| crystal | space group | case | functional | remark | result |
|---|---|---|---|---|---|
| β-Si3N4(0001) with surface densities of 6.0 nm⁻² for NH2 and 6.0 nm⁻² for NH | - | band of the rock of CH3 bonded to N (the 2nd highest in wavenumber of 3 such; 2 modes per cell) at the reacting site before the step N-Hf(NH2)(NMe2)2* + NH3 → N-Hf(NH2)2(NMe2)* + HNMe2 (earlier: Hf(NMe2)4 binds at N-H and loses NMe2 as HNMe2, then NH3 replaces the grafted group's NMe2 with NH2, releasing HNMe2), 1.5 nm² surface cell | r²SCAN+rVV10 | such values missed their lab check in r2SCAN+rVV10 | harmonic wavenumber (intensity-weighted mean) 1147 cm-1; harmonic wavenumber with D in place of H 924 cm-1 |
| clean, adatom-reconstructed silicon(111)-2×2 surface | - | gain peak (mostly the Si-H stretch of SiH bonded to two Cl and Si) in the infrared difference spectrum (after less before, reacting groups only, field normal to the surface, 20 cm-1 line width) of the step SiH2Cl2(g) → SiHCl2* + H* (at an adatom and the nearest rest atom (bare Si and bare Si)), 1.5 nm² surface cell | r²SCAN+rVV10 | the product may have lower forms | harmonic wavenumber 2225 cm-1 |
| α-cristobalite SiO2(101) with a single-silanol density of 4.9 nm⁻² | - | band of the O-H stretch of OH bonded to Hf (the 3rd highest in wavenumber of 3 such; one mode per cell) at the reacting site before the step Hf-O-H* + GaMe3 → Hf-O-GaMe2* + CH4 (earlier: HfCl4 binds at O-H and loses Cl as HCl, then H2O replaces the grafted group's Cl with OH, releasing HCl (three times)), 1.6 nm² surface cell | rev-vdW-DF2 | such values missed their lab check in r2SCAN+rVV10 | harmonic wavenumber 3683 cm-1 |
| a-InGaZnO4 (6.9 OH/nm²) | - | band of the bend of OH bonded to Ga and In (the lower in wavenumber of 2 such; one mode per cell) at the reacting site before the step O-ZrCl3* + H2O → O-ZrCl2(OH)* + HCl (earlier: ZrCl4 binds at O-H and loses Cl as HCl), 1.2 nm² surface cell | r²SCAN+rVV10 | such values missed their lab check in r2SCAN+rVV10; one small patch, and a learned potential made the glass; other bonds also changed, which the equation doesn't show; less sure, as it couples to atoms that were held | harmonic wavenumber 775 cm-1; harmonic wavenumber with D in place of H 561 cm-1 |
| 4H-SiC(0001), with one OH on each top Si atom | - | band of the rock of CH3 bonded to Si (mixed with the antisymmetric Si-C stretch of CH3 bonded to Si; Si-C stretch of CH3 bonded to Si; the 3rd highest in wavenumber of 3 such; 2 modes per cell) at the reacting site after the step O-H* + SiMe3(NMe2) → O-SiMe3* + HNMe2, 1.0 nm² cell | r²SCAN+rVV10 | an idealized termination; the product may have lower forms | harmonic wavenumber (intensity-weighted mean) 664 cm-1; harmonic wavenumber with D in place of H 517 cm-1 |
| cubic diamond (carbon) | - | substitutional Sn impurity neighboring a native C interstitial (Sn_C–C_i), charge +1, Cs symmetry, local vibrational mode: the 3rd highest of 4 found about its light atoms, mostly of atoms other than the defect's C | HSE06 at r²SCAN's lattice | the defect has a further local mode, which wasn't calculated | harmonic wavenumber 1429 cm-1 |
| hydroxylated (-111)-oriented monoclinic HfO2 surface with 2.3 × 10¹⁴ terminal and 2.3 × 10¹⁴ bridging OH per cm² | - | band of the antisymmetric C-H stretch of CH3 bonded to C (3 modes per cell) at the reacting site after the step O-H* + AlEt3 → O-AlEt2* + C2H6, 1.3 nm² surface cell | r²SCAN+rVV10 | such values missed their lab check in r2SCAN+rVV10; the product may have lower forms | harmonic wavenumber (intensity-weighted mean) 3044 cm-1; anharmonic wavenumber (Morse estimate) 2911 cm-1; harmonic wavenumber with D in place of H 2252 cm-1 |
| Ru(0001), with a quarter layer of O in hcp hollows (2×2) | - | band of the antisymmetric Pt-C stretch of CH3 bonded to Pt (mixed with the skeletal bend at CH bonded to two C and Pt; 3 modes per cell) at the reacting site after the step Pt(MeCp)Me3 → C9H15Pt* + H* (Pt(MeCp)Me3 dissociates at a C-H bond of the ring's methyl), 1.0 nm² surface cell | r²SCAN+rVV10 | such values missed their lab check in r2SCAN+rVV10; the product may have lower forms | harmonic wavenumber (intensity-weighted mean) 565 cm-1; harmonic wavenumber with D in place of H 477 cm-1 |
| bare Rh(111) | - | band of the rock of CH3 bonded to C (mixed with the twist of CH2 bonded to C and two Rh; scissor of CH2 bonded to C and two Rh; the highest in wavenumber of 3 such; one mode per cell) at the reacting site before the step Et* + H* → C2H6 (earlier: C2H6 dissociates at a bond to H), 1.0 nm² cell | r²SCAN+rVV10 | such values missed their lab check in r2SCAN+rVV10 | harmonic wavenumber 1141 cm-1; harmonic wavenumber with D in place of H 912 cm-1 |
| gallium monophosphide | - | O dopant on a P site neighboring the Ga vacancy (O_P–V_Ga), charge 0, C3v symmetry, local vibrational mode: the 2nd highest of 2, in a phonon gap | r2SCAN | its lab check passed, but had no case like this | harmonic wavenumber 284 cm-1; harmonic wavenumber (64-site cell, one k-point) 283 cm-1; harmonic wavenumber (¹⁸O in place of ¹⁶O at the defect's O) 273 cm-1 |
| H–Ge(111) (one Ge–H bond per surface Ge) | - | band of the antisymmetric Si-C stretch of CH3 bonded to Si (mixed with the rock of CH3 bonded to Si; 2 modes per cell) at the reacting site after the step Ge-H* + SiMe3(NMe2) → Ge-SiMe3* + HNMe2, 1.2 nm² surface cell | r²SCAN+rVV10 | the product may have lower forms | harmonic wavenumber (intensity-weighted mean) 695 cm-1; harmonic wavenumber with D in place of H 544 cm-1 |
| hydroxyl-terminated α-Al2O3(0001) (15.3 μ-OH/nm²) | - | band of the bend of OH bonded to two Al (the 2nd highest in wavenumber of 4 such; 2 modes per cell) at the reacting site after the step O-H* + MoF6 → O-MoF5* + HF, 1.4 nm² surface cell | PBEsol | such values missed their lab check in r2SCAN+rVV10; the product may have lower forms | harmonic wavenumber (intensity-weighted mean) 824 cm-1 |
| monoclinic zirconium(IV) oxide | P21/c | Be dopant on a Zr site (Be_Zr), charge -2, C1 symmetry, local vibrational mode: the highest of 2 | HSE06 at r²SCAN's lattice | its lab check passed, but had no case like this | harmonic wavenumber 1015 cm-1 |
| wurtzite GaN | P63mc | Fe on Ga's site next to Li on Ga's site, charge -2, Cs symmetry, local vibrational mode: the 6th highest of 9, mainly a stretch of N-Li, in a phonon gap | r2SCAN | its lab check passed, but had no case like this | harmonic wavenumber 486 cm-1; harmonic wavenumber (⁶Li in place of ⁷Li at the defect's Li) 512 cm-1; harmonic wavenumber (¹⁵N in place of ¹⁴N at an N 2.05 Å from the defect's Li) 479 cm-1 |
| zinc-blende ZnS(110), with one H2S for each top Zn, a third of them split into SH and H | - | band of the scissor of SH2 bonded to Zn (3 modes per cell) at the reacting site before the step S-H* + SiMe3(NMe2) → S-SiMe3* + HNMe2, 1.2 nm² cell | r²SCAN+rVV10 | - | harmonic wavenumber (intensity-weighted mean) 1165 cm-1; harmonic wavenumber with D in place of H 835 cm-1 |
| cubic scandium sesquioxide | Ia-3 | Sc vacancy neighboring the H interstitial (V_Sc–H_i), charge -2, C1 symmetry, local vibrational mode: the 2nd highest of 3, a bend or wag of H across its bond to O | PBEsol at r²SCAN's lattice | - | harmonic wavenumber 947 cm-1 |